monoclinic intermetallic TiWNiAl₅ (P2), +3% uniaxial strain along [010], other dimensions held / rSCAN / mean density of states in a window of roughly ±0.2 eV centred on E_F: 0.600 states/eV per atom